DFT results

When the HfI3 + CH3I abstraction channel of the gas-phase HfI4 + CH3 reaction is calculated with ωB97X-D3(BJ), the ΔS_rxn at 298 K and 1 bar is 27.7 J/(mol K) and the reaction zero-point energy change ΔE_ZPE is 16.7 kJ mol⁻¹.
We ran ωB97X-D3(BJ) on the ReCl4 + SiH3Cl abstraction channel of the gas-phase ReCl5 + SiH3 reaction and found that its ΔS_rxn at 298 K and 1 bar is 18.0 J/(mol K) and its reaction zero-point energy change ΔE_ZPE is 7.8 kJ mol⁻¹.
When the gas-phase reaction NH3 + Si(O)(OSiH3)2 → Si(OH)(NH2)(OSiH3)2 (second reactant: a molecular model of a silanone, which is an Si=O; surface modeled: silica) is calculated with ωB97X-D3(BJ), the ΔS_rxn at 298 K and 1 bar is -140.5 J/(mol K) and the reaction zero-point energy change ΔE_ZPE is 7.9 kJ mol⁻¹.
We ran ωB97X-D3(BJ) on the SiH2N(CH3)2 + NH3 abstraction channel of the gas-phase SiH3N(CH3)2 + NH2 reaction and found that its ΔS_rxn at 298 K and 1 bar is -2.0 J/(mol K) and its reaction zero-point energy change ΔE_ZPE is 15.0 kJ mol⁻¹.